First-principles data

Calculations on the gas-phase dissociation GaCl2(OPh)⁺ → GaCl(OPh) + Cl⁺ with ωB97M-V//ωB97X-D3(BJ) (remark: not checked against measurements) yield an energy of dissociation at 0 K of 8.98 eV.
Calculations on the C⁺ + Br dissociation channel of isolated CBr⁺ with ωB97M-V//ωB97X-D3(BJ) (remark: not checked against measurements) yield an energy of dissociation at 0 K of 5.94 eV.
Calculations on the breakup of the free negative ion MoOS$_2$⁻ into MoOS and S⁻ fragments with ωB97M-V//ωB97X-D3(BJ) (remark: not checked against measurements; unsure, as CCSD(T) disagrees) yield an energy of dissociation at 0 K of 5.50 eV.
Calculations on the gas-phase dissociation CrOCl3⁻ → CrOCl2 + Cl⁻ with ωB97M-V//ωB97X-D3(BJ) (remark: not checked against measurements; unsure, as CCSD(T) disagrees) yield an energy of dissociation at 0 K of 3.02 eV.
Calculations on the gas-phase dissociation MoO2(Me-amd)⁻ → MoO(Me-amd) + O⁻ (Me-amd: N,N'-dimethylacetamidinato) with ωB97M-V//ωB97X-D3(BJ) (remark: not checked against measurements) yield an energy of dissociation at 0 K of 6.38 eV.
Calculations on the gas-phase dissociation InMe(O2CH)⁻ → In(O2CH) + CH3⁻ with ωB97M-V//ωB97X-D3(BJ) (remark: not checked against measurements) yield an energy of dissociation at 0 K of 2.59 eV.
With ωB97M-V//ωB97X-D3(BJ), we obtain for the gas-phase unimolecular decomposition of the MoOCl(NH$_2$) cation to MoO(NH$_2$) + Cl⁺ (remark: not checked against measurements) an energy of dissociation at 0 K of 9.28 eV.
Calculations on the gas-phase dissociation GeMeBr⁺ → GeMe⁺ + Br with ωB97M-V//ωB97X-D3(BJ) (remark: not checked against measurements) yield an energy of dissociation at 0 K of 1.73 eV.